Computed values

orthorhombic AlGaScN3 (Imm2, No. 44) was studied in DFT-PBE, where its harmonic mean of the directional hole effective masses equals 0.484 m0.
Within DFT-r2SCAN, trigonal ordered Sn0.5Si0.5C (P3m1, No. 156) (biaxially strained by +2.4% in the (0001) plane) is found to have a m_e* of 0.38 m0.
Within PET-OMat-S (machine-learned potential), 2H-ZnS is found to have a wavenumber of the lowest-lying optical phonon at the Brillouin zone centre (negative if imaginary) of 75.14 cm-1.
Within DFT-PBE, rutile HfO2 is found to have a theoretical minimum direct energy gap of 3.855 eV. When HfO2 (phase not stated) is measured, the smallest direct gap is 5.9 eV.
monoclinic ordered In0.5Ga0.5AlO3 (Cm, No. 8) (-1% [100] uniaxial strain) was studied in DFT-PBE, where its longest Ga–neighbour distance in the first coordination sphere equals 1.948 Å and its average Poisson strain equals 0.307 %.
GeSi3C6 (R3m) (at 1.5 GPa) was studied in rev-vdW-DF2, where its cell parameter a equals 2.808 Å, its c equals 44.13 Å, its ρ equals 3.786 g/cm³, its avg. NN distance r_NN equals 1.741 Å, its shortest center-to-vertex distance in the Si coordination polyhedron equals 1.815 Å and its longest Si–neighbour distance in the first coordination sphere equals 2.379 Å.
trigonal Pt3Se4Te2 (P-3m1, No. 164) (P-3m1 site ordering, fraction of unlike pairs = 67%) was studied in SevenNet-0 (machine-learned potential) (remark: doubtful: it includes the strain energy of another functional's geometry), where its formation energy equals -0.37 eV/atom.
Within PBE+D3(BJ), a nanosheet of BiI3 is found to have a theoretical minimum direct energy gap of 2.673 eV.